First-principles data

ordered Mg$_{0.25}$Zn$_{0.75}$S (110) in P-43m, #215, Zn$_2$S$_2$-terminated, with MgZnS$_2$ beneath, from the bulk band edges by DFT (r2SCAN) → ionisation energy 6.64 eV
Ca8Sb5Te in I-4, (301) surface, ending in CaSb2 over 2 Ca and, on the other side, ending in Ca over Sb by r2SCAN+rVV10 → mean surface energy γ 0.77 J m-2, average isotropic surface stress (positive = tensile) 0.5 N/m
rock-salt SrS in Fm-3m, Cr on Sr's site by r2SCAN+rVV10 with HSE06 band edges → PL FWHM (300 K, electron capture, initial charge +1) 0.54 eV
Li3BN2 in P21/c, Mg on Li's site, site 4e at 0.24 0.21 0.31, in the growth that favours it most by r2SCAN with HSE06 band edges → formation energy E$_f$ of the defect with charge +1 for a Fermi level at the top of the valence band -2.51 eV